{"formula": "clean Ru(0001) vs. amorphous HfO2 with 6.7 OH/nm²", "case": "initial uptake of (cyclopentadienyl)trimethoxohafnium with no inhibitor, 10 Pa precursor partial pressure", "xc": "transition-state theory on optB88-vdW//r2SCAN+rVV10 (no better than guessing on published processes)", "remark": "r2SCAN+rVV10 missed its lab check on sticking probabilities; first steps on ideal surfaces, not a film's selectivity; one patch of a glass that a learned potential made; this approach missed its lab check on selectivity; uptake on HfO2 may be too high; uptake on Ru(0001) may be too high", "log10 uptake rate on Ru(0001) minus log10 uptake rate on HfO2 at 150 °C": 0.0, "log10 uptake rate on Ru(0001) minus log10 uptake rate on HfO2 at 250 °C": 0.0, "log10 uptake rate on Ru(0001) minus log10 uptake rate on HfO2 at 350 °C": 0.0}